Calculated properties

crystal & symmetry & method & CIE 1976 lightness & CIE a* & yellowness (b*) & C*$_{ab}$ \\
\hline
Sc$_{4}$PtAg$_{2}$In & No. 166 & DFT (r2SCAN) & 72 & -1 & 5 & 5 \\
Sc$_{3}$MgIn$_{4}$ & No. 139 & DFT (r2SCAN) & 77 & 1 & -1 & 1 \\
Sc$_{2}$MgO & No. 160 & DFT (r2SCAN) & 78 & -1 & 5 & 5 \\
copper diphosphide & No. 33 & DFT (r2SCAN) & 63 & 11 & 9 & 14 \\
Ba$_{2}$NiP$_{2}$ & No. 12 & r2SCAN+rVV10 & 65 & -1 & 4 & 4 \\
V$_{2}$MnAl & No. 71 & DFT (r2SCAN) & 79 & -1 & 0.00 & 1 \\
Ta$_{4}$Mn$_{3}$Fe & No. 47 & DFT (r2SCAN) & 81 & -1 & -1 & 1 \\
Ni$_{4}$GaGe & No. 26 & DFT (r2SCAN) & 79 & 1 & 9 & 9 \\
Pt$_{3}$Ag$_{5}$ & No. 12 & DFT (r2SCAN) & 85 & -1 & 4 & 4 \\
BaCu2SbAs & P4/nmm & DFT (r2SCAN) & 63 & 2 & -13 & 13 \\
CsMo$_{3}$S$_{3}$ & No. 176 & DFT (r2SCAN) & 65 & 0.00 & -10 & 10 \\
HfZrRh$_{2}$Cu$_{2}$In$_{2}$ & No. 115 & DFT (r2SCAN) & 71 & -5 & -10 & 11 \\
Ir$_{11}$Zn$_{6}$B$_{6}$ & No. 47 & DFT (r2SCAN) & 75 & 0.00 & 6 & 6 \\
La$_{2}$CuZn$_{3}$ & No. 69 & DFT (r2SCAN) & 84 & -4 & 9 & 10 \\
AlSb$_{2}$O$_{6}$ & No. 150 & DFT (r2SCAN) & 40 & -13 & -1 & 13 \\
MnFe$_{6}$Co & No. 166 & DFT (r2SCAN) & 78 & 1 & 3 & 3 \\